am-InGaZnO$_4$, O atom (bonded to 3 In and 1 Ga; to 2 In and 1 Ga without the defect; 2.78 Å from the defect) at interstitial H (charge -1; as H on metal; nearest metals Zn at 1.8 Å, In at 2.0 Å, Ga at 2.8 Å, Ga at 3.1 Å and In at 3.2 Å); DFT (r2SCAN) (remark: such values missed their lab check; a learned potential made the glass; usually not the lowest form at this charge); ¹⁷O QCC (C_Q): -3.96 MHz; EFG tensor asymmetry: 0.42